Calculated properties

* Ge(100)-(2×1) with every dimer capped by one OH and one H, the OH groups aligned on one side of the row, surface Ge atom (bonded to 3 Ge, and to Cl of the adsorbate; 1.7 Å below the adsorbate-free surface's top heavy atom) beside reacted BCl3 (split into BCl2HO (with OH from the slab, with no bond to the surface) and Cl (on Ge)), coverage 0.78 per nm²: r²SCAN ΔSCF on r²SCAN+rVV10 geometries (remark: its lab check passed, but had no case like this; a 3p hole stands in for the 3d one; other products may be lower) Ge 3d5/2 core-level binding energy (CLBE, from the surface's pre-adsorption vacuum level, aligned to one measured peak) 34.45 eV, ΔE<sub>B</sub>(Ge 3d5/2) relative to the substrate line 0.61 eV, initial-state contribution to the substrate-referenced germanium 3d5/2 binding-energy shift 0.44 eV, Ge 3d5/2 XPS shift due to final-state effects, measured from the substrate's own peak 0.17 eV